1. tetragonal Ca2AgIn [P4/mmm]: DFT (PBEsol) average DOS within approximately ±0.2 eV of the Fermi level 0.673 states/eV per atom, intraband plasma frequency ωp (isotropic average) 5.479 eV, ab-plane unscreened plasma frequency 5.762 eV, unscreened plasma frequency along c 4.863 eV, bulk resistivity × MFP, directional mean 12.31 10⁻¹⁶ Ω m², basal-plane ρλ 11.97 10⁻¹⁶ Ω m²
2. tetragonal Mo2Co [I4/mcm]: hybrid DFT (HSE06) average DOS within approximately ±0.2 eV of the Fermi level 0.731 states/eV per atom, shear modulus (VRH average) 122.8 GPa, E_VRH 323.4 GPa, C11 471.4 GPa, C12 237.5 GPa, C13 191.4 GPa
3. tetragonal Ti4WZn3 [P4/mmm]: rMS-RPBEl average DOS within approximately ±0.2 eV of the Fermi level 0.691 states/eV per atom
4. tetragonal BaEu4Y [P4/mmm]: DFT (PBEsol) average DOS within approximately ±0.2 eV of the Fermi level 1.706 states/eV per atom, spin polarization ratio near the Fermi energy 26.55 %, shear modulus (VRH average) 9.14 GPa, E_VRH 23.20 GPa, C11 32.72 GPa, C12 0.34 GPa
5. orthorhombic AlNiCu2 [Pmm2]: r²SCAN+rVV10 average DOS within approximately ±0.2 eV of the Fermi level 0.362 states/eV per atom, Fermi-surface average of vF 6.398 10⁵ m/s
6. rhombohedral Ba2CuAl2 [R-3m]: optB86b-vdW average DOS within approximately ±0.2 eV of the Fermi level 0.884 states/eV per atom
7. Os3As2 [P-3m1], +4.5% shear strain between [0001] and [11-20]: DFT (r2SCAN) average DOS within approximately ±0.2 eV of the Fermi level 0.646 states/eV per atom, energy relative to the unstrained structure 9.494 meV per atom, shear component of the stress tensor 4.307 GPa
8. hexagonal ruthenium monoboride (RuB) [P6_3/mmc]: AM05 average DOS within approximately ±0.2 eV of the Fermi level 0.813 states/eV per atom, Fermi-surface average of vF 3.676 10⁵ m/s
9. rhombohedral ScIr2Ga4 [R-3m]: r²SCAN+SOC average DOS within approximately ±0.2 eV of the Fermi level 0.422 states/eV per atom
10. cubic MoZn4 [Im-3m]: HISS average DOS within approximately ±0.2 eV of the Fermi level 0.256 states/eV per atom, spin polarization ratio near the Fermi energy -93.63 %, maximum atom-resolved spin moment 2.791 Bohr magnetons
11. tetragonal WAl2Cu [P4/mmm]: mBEEF average DOS within approximately ±0.2 eV of the Fermi level 0.463 states/eV per atom, Fermi-surface average of vF 6.094 10⁵ m/s
12. monoclinic AuSn [P2_1/m]: hybrid DFT (HSE06) average DOS within approximately ±0.2 eV of the Fermi level 0.340 states/eV per atom, Fermi-surface average of vF 11.49 10⁵ m/s
13. Ca2Zn3 [Immm]: mBEEF average DOS within approximately ±0.2 eV of the Fermi level 0.549 states/eV per atom
14. tetragonal Ta3Ti5 [P4/mmm]: r²SCAN+D3(BJ)+SOC average DOS within approximately ±0.2 eV of the Fermi level 1.874 states/eV per atom
15. hexagonal TiCoGe [P6_3/mmc]: hybrid DFT (HSE06) (remark: doubtful: a missing or small moment may come from starting with too little spin, or none) average DOS within approximately ±0.2 eV of the Fermi level 0.463 states/eV per atom
16. hexagonal Zr2N2Te [P6_3/mmc], +2% (0001) biaxial strain, out-of-plane dimension fixed: r²SCAN+rVV10 average DOS within approximately ±0.2 eV of the Fermi level 0.085 states/eV per atom, energy relative to the unstrained structure 14.11 meV per atom, avg. in-plane stress (+ = tension) 6.433 GPa